Simulation summary

At the the RPA on formation and cohesion (on PBEsol's orbitals) level, orthorhombic LiScZrO4 (lithium scandium zirconium oxide) [Pmc21, orthorhombic] (remark: from hcp Zr) shows a RPA energy of formation ΔE_f of -3.37 eV per atom. According to r2SCAN meta-GGA, Sr2AuSi3 [Fmmm] (no spin) has a calculated energy band gap of 0.00 eV. At the r2SCAN meta-GGA level, tetragonal intermetallic SrPd2Tl2 [I4/mmm, tetragonal] shows a magnetization M of 0.00 Bohr magnetons per atom. At the r2SCAN+rVV10 level, monoclinic RbAgCuF6 (rubidium silver copper fluoride) [C2/c, monoclinic] shows an average volume per atom of 14.8 A^3/atom. At the r2SCAN+rVV10 level, orthorhombic ordered Ge0.5Si0.5HCl3 [Pmc21, orthorhombic] shows a magnetization M of 0.00 Bohr magnetons per atom. At the r2SCAN meta-GGA level, orthorhombic Ag2Cu7O8 (silver copper oxide) [Cmm2, orthorhombic] (remark: the magnetic order is undecided) shows a magnetization M of 0.00 Bohr magnetons per atom. According to r2SCAN meta-GGA, trigonal Nd3TmO6 (neodymium thulium oxide) [P3m1, trigonal] has an average volume per atom of 14.8 A^3/atom. According to r2SCAN meta-GGA, orthorhombic intermetallic ScNiAl2 [Cmcm, orthorhombic] has an elastic shear modulus of 72.9 GPa and a Young's modulus E of 180 GPa. According to GGA-PBE, tetragonal Ti5ON4 [I4/mmm, tetragonal] has an enthalpy of formation of -1.85 eV per atom. At the HSE06 hybrid DFT level, trigonal Ba2CdH6 (barium cadmium hydride) [P-3m1, trigonal] shows a magnetization M of 0.00 Bohr magnetons per atom. According to r2SCANh, orthorhombic LiCuS (lithium copper sulfide) [Cmme, orthorhombic] has an average volume per atom of 17.0 A^3/atom. According to r2SCAN+rVV10, orthorhombic LaScS3 (lanthanum scandium sulfide) [Pnma, orthorhombic] has a reaction energy for loss of solid sulfur of 2.63 eV per S atom and a first-stage gravimetric sulfur release capacity of 2.9 %. According to HSE06 hybrid DFT, monoclinic HfTaO3N [P21, monoclinic] has an enthalpy of formation of -2.75 eV per atom. According to r2SCAN meta-GGA, tetragonal Li3Ni2CuSi2 (lithium nickel copper silicide) [P-4m2, tetragonal] has a calculated energy band gap of 0.00 eV. At the PBEsol+DMFT at 600 K level, hexagonal LiVCl3 (lithium vanadium chloride) [P6322, hexagonal] (double counting: following, kelvin: 600) shows a magnetic-ion contribution to the states at the poorer edge of the DMFT gap (0 if there is no gap or a wide band sets it) of 88 %. According to r2SCAN+U, monoclinic CaMnSi2O6 [C2/c, monoclinic] has a magnetization M of 0.00 Bohr magnetons per atom. At the r2SCAN+rVV10 level, cubic Rb2Sr2Te3 (rubidium strontium telluride) [I213, cubic] shows a magnetization M of 0.00 Bohr magnetons per atom. According to r2SCAN meta-GGA, LiMgTiRuO6 [R3] has a magnetization M of 0.00 Bohr magnetons per atom. According to GGA-PBE, rhombohedral nickel trifluoride [R-3c, rhombohedral] has an average volume per atom of 11.4 A^3/atom. At the r2SCAN meta-GGA level, Na3HTe [Pm-3m] shows an enthalpy of formation of -0.80 eV per atom. According to r2SCAN meta-GGA, cubic Pt7Sb (platinum antimonide) [Fm-3m, cubic] has an average volume per atom of 15.9 A^3/atom. According to r2SCAN meta-GGA, triclinic BaMg3SiN4 [P-1, triclinic] has a mass density of 4.05 g/cm³, an energy above the convex hull of competing phases of 61 meV atom⁻¹ and a cohesive energy (E_coh) of 4.52 eV per atom. At the r2SCAN meta-GGA level, orthorhombic KAcF4 (potassium actinium fluoride) [Pmn21, orthorhombic] shows a mass density of 5.39 g/cm³, an energy above the convex hull of competing phases of 26 meV atom⁻¹ and a cohesive energy (E_coh) of 5.34 eV per atom. According to r2SCAN meta-GGA, Ti2CuAlB5 [Cmcm] (no spin) has a bulk modulus K of 223 GPa.